According to r2SCAN meta-GGA, CaYPt in Pnma has a nearest-neighbour Y–Pt distance of 2.86 Å and a nearest-neighbour Ca–Pt distance of 3.14 Å.
At the r2SCAN+rVV10 level, Sc2Po3 in No. 12 shows a nearest-neighbour Sc–Po distance of 2.98 Å.
According to r2SCAN+U, beta-V2Cu2O7 in No. 15 has a nearest-neighbour V–O distance of 1.65 Å and a nearest-neighbour Cu–O distance of 1.92 Å.
At the r2SCAN+rVV10 level, RbTl2CdBr5 in I4/mcm shows a nearest-neighbour Cd–Br distance of 2.60 Å, a nearest-neighbour Tl–Br distance of 3.24 Å and a nearest-neighbour Rb–Br distance of 3.58 Å.
At the r2SCAN meta-GGA level, SrAg in Cmcm shows a first-neighbor distance r(Ag–Ag) of 2.89 Å and a nearest-neighbour Sr–Ag distance of 3.33 Å.
According to r2SCAN meta-GGA, Sn3Au8 in No. 12 has a first-neighbor distance r(Au–Au) of 2.77 Å and a nearest-neighbour Au–Sn distance of 2.78 Å.
At the r2SCAN meta-GGA level, Ti3Sm2Na2O10 in No. 139 shows a nearest-neighbour Ti–O distance of 1.75 Å, a nearest-neighbour Na–O distance of 2.27 Å and a nearest-neighbour Sm–O distance of 2.47 Å.
At the r2SCAN meta-GGA level, Zr4FePt in I422 shows a nearest-neighbour Fe–Pt distance of 2.66 Å and a nearest-neighbour Zr–Fe distance of 2.84 Å.
At the r2SCAN meta-GGA level, GaIn4Pt in No. 141 shows a nearest-neighbour Pt–In distance of 2.79 Å and a nearest-neighbour In–Ga distance of 2.86 Å.
At the r2SCAN meta-GGA level, Mn2TaTi in No. 123 shows a nearest-neighbour Ta–Mn distance of 2.61 Å and a nearest-neighbour Ti–Mn distance of 2.61 Å.
At the r2SCAN+U level, CoNaAsCl6 in No. 149 shows a nearest-neighbour Co–Cl distance of 2.46 Å, a nearest-neighbour As–Cl distance of 2.51 Å and a nearest-neighbour Na–Cl distance of 2.83 Å.
According to r2SCAN+rVV10, YSc3Te2 in C2/m has a nearest-neighbour Sc–Te distance of 2.95 Å and a nearest-neighbour Y–Te distance of 3.07 Å.
According to r2SCAN+rVV10, Tb2CeRb3S6 in No. 12 has a nearest-neighbour Tb–S distance of 2.78 Å, a nearest-neighbour Ce–S distance of 2.86 Å and a nearest-neighbour Rb–S distance of 3.28 Å.
According to r2SCAN meta-GGA, Al3AuPtNiZr3 in No. 174 has a nearest-neighbour Ni–Al distance of 2.54 Å, a nearest-neighbour Pt–Al distance of 2.63 Å, a nearest-neighbour Au–Al distance of 2.65 Å and a nearest-neighbour Zr–Ni distance of 2.72 Å.
According to r2SCAN+U, ULuO4 in No. 166 has a nearest-neighbour U–O distance of 2.13 Å and a nearest-neighbour Lu–O distance of 2.29 Å.
At the r2SCAN+rVV10 level, AuRb3Br6 in No. 71 shows a nearest-neighbour Au–Br distance of 2.45 Å and a nearest-neighbour Rb–Br distance of 3.33 Å.